Li2EuGeS4 (space group I-42m), calculated at 600 K
functional: r2SCAN
frequency below which heat is carried (50%): 51 cm-1
frequency below which heat is carried (90%): 192 cm-1

Ca2MoN3 (space group P-1), calculated at 300 K
functional: r2SCAN
frequency below which heat is carried (50%): 67 cm-1
frequency below which heat is carried (90%): 239 cm-1

Li2BeSiO4 (space group C2221), at 300 K
functional: r2SCAN
frequency below which heat is carried (50%): 90 cm-1
frequency below which heat is carried (90%): 213 cm-1

ordered Sr0.5Ca0.5SnO3 (space group Pmn2_1), calculated at 300 K
functional: r2SCAN
frequency below which heat is carried (50%): 68 cm-1
frequency below which heat is carried (90%): 273 cm-1

NiIn2GeO6 (space group R3), calculated at 300 K
functional: r²SCAN+U
frequency below which heat is carried (50%): 63 cm-1
frequency below which heat is carried (90%): 136 cm-1

ScAlSe3 (space group Pnma), at 300 K
functional: r²SCAN+rVV10
frequency below which heat is carried (50%): 40 cm-1
frequency below which heat is carried (90%): 99 cm-1

Tl6TeO6 (space group R-3), calculated at 300 K
functional: r2SCAN
frequency below which heat is carried (50%): 25 cm-1
frequency below which heat is carried (90%): 370 cm-1

In2SeS2 (space group I4_1md), calculated at 300 K
functional: r²SCAN+rVV10
frequency below which heat is carried (50%): 23 cm-1
frequency below which heat is carried (90%): 136 cm-1